Computed values

[harmonic transition-state theory on RPBE//rev-vdW-DF2] HCl* → Cl* + H* on Cl-precovered Ir(111) (6.8 Cl atoms/nm²), surface cell area 1.03 nm²: base-10 logarithm of the per-site reverse rate constant in s⁻¹ at 300 °C and unit coverages = 6.5
[harmonic transition-state theory on rev-vdW-DF2] decomposition of surface-bound SiI3CH3 to surface-bound SiI2CH3 and iodine adatom on Mo(110) (remark: this method missed its lab check on barriers; it probably has a faster way to split; no saddle, as the path falls straight to the products; a reactant or product has no intact minimum; further bonds break past the saddle): base-10 logarithm of the per-site reverse rate constant in s⁻¹ at 300 °C and unit coverages = -8.7
[harmonic transition-state theory on r²SCAN+rVV10//rev-vdW-DF2] SiH2OCH3(ads) → CH3O(ads) + SiH2(ads) on TaSi2(10-12) with Si termination (remark: the same calculation in rev-vdW-DF2 missed its lab check on barriers): base-10 logarithm of the per-site reverse rate constant in s⁻¹ at 300 °C and unit coverages = 8.5
[harmonic transition-state theory on r²SCAN+rVV10//rev-vdW-DF2] the reaction SiH3Br* → SiH2Br* + H* on Si-terminated NbSi2(10-12) (remark: the same calculation in rev-vdW-DF2 missed its lab check on barriers; it probably has a faster way to split): base-10 logarithm of the per-site reverse rate constant in s⁻¹ at 300 °C and unit coverages = 7.4, log₁₀ of the surface reaction probability per collision from the gas phase at 300 °C = 0.0
[harmonic transition-state theory on optB88-vdW//rev-vdW-DF2] splitting of chemisorbed Al(CH3)2Cl2 into adsorbed Al(CH3)2Cl and a chlorine adatom on Al-terminated Al3Ti(110) (remark: the same calculation in rev-vdW-DF2 missed its lab check on barriers; an adsorbate has partly split; the saddle is mainly another motion than the bond's breaking): base-10 logarithm of the per-site reverse rate constant in s⁻¹ at 300 °C and unit coverages = 10.3
[harmonic transition-state theory on r²SCAN+rVV10//rev-vdW-DF2] reaction MoCp2* → Mo(Cp)* + (Cp)* on Si-terminated tetragonal MoSi2(112) (remark: the same calculation in rev-vdW-DF2 missed its lab check on barriers; the surface itself rearranges; the saddle is mainly another motion than the bond's breaking): base-10 logarithm of the per-site reverse rate constant in s⁻¹ at 300 °C and unit coverages = -6.2
[harmonic transition-state theory on r²SCAN+rVV10//rev-vdW-DF2] reaction Ru(CH2CHCH2)2(cod)* + O* → Ru(CH2CHCH2)(CH2CCH2)(cod)* + OH* on Ru(0001), cod: 1,5-cyclooctadiene (remark: the same calculation in rev-vdW-DF2 missed its lab check on barriers; a bond is so stretched that an adsorbate may be little more than its pieces): base-10 logarithm of the per-site reverse rate constant in s⁻¹ at 300 °C and unit coverages = -14.6
[harmonic transition-state theory on rev-vdW-DF2] Mo(NH3)Br* → Mo(NH2)Br* + H* on the Mo/N-terminated β-Mo2N(001) surface (remark: this method missed its lab check on barriers; the program warned about an electronic state): base-10 logarithm of the per-site reverse rate constant in s⁻¹ at 300 °C and unit coverages = -1.9
[harmonic transition-state theory on r²SCAN+rVV10//rev-vdW-DF2] cleavage of one Cl atom from adsorbed SiBrCl3 to form SiBrCl2* and Cl* on the Sc/Si termination of ScSi(010) (axes chosen so that c < a < b) (remark: the same calculation in rev-vdW-DF2 missed its lab check on barriers; the program warned about an electronic state; it probably has a faster way to split; no saddle, as the path falls straight to the products; a reactant or product has no intact minimum): base-10 logarithm of the per-site reverse rate constant in s⁻¹ at 300 °C and unit coverages = -22.3
[harmonic transition-state theory on RPBE//rev-vdW-DF2] the reaction TiF4* → TiF3* + F* on Al-terminated γ-TiAl(110) (remark: may include the slab's own magnetism): base-10 logarithm of the per-site reverse rate constant in s⁻¹ at 300 °C and unit coverages = 11.1
[harmonic transition-state theory on RPBE//rev-vdW-DF2] the reaction Si2H6* → SiH3SiH2* + H* on Si-terminated C54-TiSi2(111): base-10 logarithm of the per-site reverse rate constant in s⁻¹ at 300 °C and unit coverages = 9.8, log₁₀ of the surface reaction probability per collision from the gas phase at 300 °C = -5.7
[harmonic transition-state theory on r²SCAN+rVV10//rev-vdW-DF2] the reaction SiH3SiHSiH3* → SiH3SiH* + SiH3* on Si-terminated MnP-type RhSi(011) (axes b < a < c) (remark: the same calculation in rev-vdW-DF2 missed its lab check on barriers): base-10 logarithm of the per-site reverse rate constant in s⁻¹ at 300 °C and unit coverages = 2.6